DFT results

DFT-r2SCAN run on BaSeP2O8 (C2/m), -4.5% biaxial strain in the (001) plane finished: strain-induced change in total energy = 29.85 meV/atom, direction-averaged in-plane stress σ_ip (positive for tension) = -7.682 GPa